First-principles data

With r²SCAN+D4, we obtain for the point defect As_i⁰ in In2GaAs3 (No. 4) (supercell size: 24 atoms) a net spin magnetic moment per cell of 0.916 μ_B and a largest on-site spin moment of 0.162 μ_B.
Calculations on a neutral Cd vacancy (site 3 of 3) in CdZnS2 (P3m1) (36-atom cell) with DFT (LDA) (remark: doubtful: the moment doesn't fit the electron count, so bands are partly filled on this k-mesh) yield a net spin magnetic moment per cell of 0.657 μ_B and a largest on-site spin moment of 0.089 μ_B.
With DFT-PBEsol, we obtain for a neutral Sb vacancy in FrSbO3 (P-1) (30-atom cell) (remark: doubtful: the cell isn't fully relaxed) a net spin magnetic moment per cell of 5 μ_B and a largest on-site spin moment of 0.658 μ_B.
Calculations on vanadium on the Cu site in rhombohedral β-CuCNS (12.5% V substitution) with PBEsol+SOC yield a net spin magnetic moment per cell of 4.001 μ_B, a largest on-site spin moment of 2.707 μ_B and a maximum magnitude of the site-projected orbital moment of 0.104 μ_B.
With BEEF-vdW, we obtain for the point defect Bi_Mn in MnFe2Al (No. 139) (on 1 of 8 sublattice sites) a net spin magnetic moment per cell of 2.001 μ_B and a largest on-site spin moment of 2.261 μ_B.
Calculations on a neutral Bi interstitial in Na3Ba3SbBi2 (P31m) (27-atom cell) with optB86b-vdW (remark: doubtful) yield a net spin magnetic moment per cell of 0.211 μ_B and a largest on-site spin moment of 0.035 μ_B.
With DFT-r2SCAN, we obtain for the point defect Ca_In⁰ in double perovskite Ca2OsInO6 (supercell size: 40 atoms) (remark: not the ground state) a net spin magnetic moment per cell of 11 μ_B and a largest on-site spin moment of 1.502 μ_B.
Calculations on the point defect Si_As in Ba4AsSe2Cl (No. 10) (on 1 of 4 sublattice sites) with DFT (LDA) (remark: doubtful: the moment doesn't fit the electron count, so bands are partly filled on this k-mesh) yield a net spin magnetic moment per cell of 0.778 μ_B and a largest on-site spin moment of 0.408 μ_B.
With DFT-r2SCAN, we obtain for the point defect H_i⁰ in CsC2O2 (No. 12) (supercell size: 40 atoms) a net spin magnetic moment per cell of 1 μ_B and a largest on-site spin moment of 0.214 μ_B.
With DFT (LDA), we obtain for the point defect Al_Ge⁰ in GeAl2O4 (No. 40) (supercell size: 42 atoms) a net spin magnetic moment per cell of 1 μ_B and a largest on-site spin moment of 0.860 μ_B.
Calculations on the point defect Zr_V in Sc2VRh5B2 (No. 127) (on 1 of 4 sublattice sites) with DFT-r2SCAN (remark: doubtful) yield a net spin magnetic moment per cell of 4.69 μ_B.
With rev-vdW-DF2, we obtain for Pt substituting for Ag (site 1 of 2) in Ag2SiS3 (Cc) (1 in 12) a net spin magnetic moment per cell of 0.999 μ_B and a largest on-site spin moment of 0.371 μ_B.
Calculations on the point defect Al_Pt in PtS2O8 (No. 12) (on 1 of 4 sublattice sites) with r²SCAN+D3(BJ) yield a net spin magnetic moment per cell of 1 μ_B and a largest on-site spin moment of 0.216 μ_B.
Calculations on the point defect V_N⁰ (2-fold site) in SrN6 (No. 70) (supercell size: 56 atoms) with DFT-PBEsol yield a net spin magnetic moment per cell of 1 μ_B and a largest on-site spin moment of 0.147 μ_B.
With HSE06+D3(BJ), we obtain for the point defect Vac_Se⁰ (site 6 of 7) in VPt3SSe7 (No. 6) (supercell size: 24 atoms) a net spin magnetic moment per cell of 3.007 μ_B and a largest on-site spin moment of 1.625 μ_B.
With DFT-r2SCAN, we obtain for the point defect V_S⁰ (next to 1 Ti and 2 Zr) in a sheet of ordered Zr0.75Ti0.25S2 (supercell size: 36 atoms) (remark: doubtful: the run may have ended in a false, metastable or unconverged electronic or spin state) a net spin magnetic moment per cell of 2 μ_B and a largest on-site spin moment of 0.575 μ_B.